Simulation summary

r²SCAN predicts that Al21Si2P10As9 [P1] (close pair) has a shortest distance between the two Si atoms of 2.874 Å.
r²SCAN predicts that La8SiSb5Bi2 [Fmmm] (middle pair) has a shortest distance between the two Si atoms of 6.491 Å.
r²SCAN predicts that Pd25Ta9Si2 [Immm] (pair in the middle configuration) has a shortest distance between the two Si atoms of 3.909 Å.
r²SCAN gives Ga6Cu5ScSi [P1] (distant dopant pair) a shortest distance between the two Si atoms of 4.181 Å.